At the r2SCAN shifted to the HSE06 gap level, Rb3Ba2RuO6 (space group C2/m) shows a long-wavelength limit of the optical refractive index n_∞ of 2.01, an electronic part of the relative permittivity (ε_el) of 4.06, an index of refraction n for 589 nm light of 2.11, an optical birefringence (λ → ∞) of 0.061, a birefringence at a wavelength of 589 nm of 0.076 and an Abbe number V_d of 11.